Simulation summary

| Formula | Symmetry | Functional | Result |
|---|---|---|---|
| Y₄Rh₂Au | R3̄m | r2SCAN | mean atoms-in-molecules (AIM) basin volume for Y 16.9 Å^3; mean atoms-in-molecules (AIM) basin volume for Rh 34.1 Å^3; mean atoms-in-molecules (AIM) basin volume for Au 28.0 Å^3 |
| TiRu₅Al₄ | P4/mmm | r2SCAN | elastic stiffness C11 366 GPa; elastic stiffness C12 153 GPa; elastic stiffness C13 151 GPa; elastic stiffness C33 369 GPa; elastic stiffness C44 113 GPa; elastic stiffness C66 125 GPa |
| Am₆HfO₁₂ | R3̄ | r2SCAN | volume 14.6 Å³ per atom |
| Sr₂La₆Cu₃TiO₁₆ | Cmmm | r2SCAN | energy above the convex hull 26 meV per atom; E_coh 6.14 eV atom⁻¹; crystal density 6.57 g/cc |
| Rb6I3BrCl2 | C2/m | r2SCAN+rVV10 | energy above the convex hull 14 meV per atom; E_coh 3.05 eV atom⁻¹; crystal density 3.42 g/cc; spin-orbit-corrected formation energy per atom -1.925 eV atom⁻¹ |
| DyB₂C₂ | P4/mbm | r2SCAN | shear modulus of elasticity 135 GPa; Young's modulus E 328 GPa; Poisson's ratio σ 0.21; crystal density 6.83 g/cc; B 167 GPa; Ranganathan–Ostoja-Starzewski anisotropy index 0.91 |
| Zr₄GaSb | P4/mcc | r2SCAN | ρ × λ (worst axis) 31.1 ×10⁻¹⁶ Ω m² |
| ordered Ga₀.₇₅Al₀.₂₅ | Cmmm | r2SCAN | 450 nm reflectance 94 %; 550 nm reflectance 94 %; 633 nm reflectance 95 %; 650 nm reflectance 95 % |
| Sc2GaSb | Cmcm | r2SCAN | magnitude of the Sb quadrupole coupling constant 27.6 MHz; Sb NQR frequency ν_NQR (highest line) 7.93 MHz |
| C₃₅H₃₈O₅ | P1 | r2SCAN+rVV10 | mean atoms-in-molecules (AIM) basin volume for C 10.0 Å^3; mean atoms-in-molecules (AIM) basin volume for H 6.0 Å^3; mean atoms-in-molecules (AIM) basin volume for O 15.1 Å^3 |
| Ag₂FeCrO₄ | P3̄m1 | r2SCAN+U | saturation magnetisation μ_0M_s 0.36 T |
| Ti₆FeRu | I4/mmm | r2SCAN | E_f -0.21 eV atom⁻¹ |
| Na₃Cm₂(BO₃)₃ | Amm2 | r2SCAN | electron density-of-states effective mass 0.55 m0; Nc at 300 K 1e+19 per cm³; splitting between the lowest CB and the next like-spin CB 0.62 eV; hole effective mass mh* 3.7 m0; effective hole mass for density of states calculations 5.4 m0; effective density of states in the valence band at 300 K 3.2e+20 per cm³ |
| CePdSn | Pnma | r2SCAN | ε″ (interband, 0.5 eV) 37; ε″ (interband, 0.75 eV) 22; ε″ (interband, 1 eV) 27; ε″ (interband, 1.25 eV) 26; ε″ (interband, 1.5 eV) 19; ε″ (interband, 2 eV) 17 |
| SrNiSn₃ | Cmmm | r2SCAN | bare Drude plasma energy 3.99 eV; lowest of the three principal unscreened plasma energies 2.52 eV; ħω of the lowest plasmon 12.82 eV; solar absorptance of an opaque sample 46 %; light transmittance τv of a 10 nm layer 24 %; width of the hyperbolic region 0.00 eV |
| C₁₆H₁₁BrO | Pc | r2SCAN+rVV10 shifted to the HSE06 gap | refractive index along the a axis at 589 nm 1.99; RI at 589 nm (along b) 2.11; index of refraction at 589 nm for light polarized perpendicular to the ab-plane 2.18 |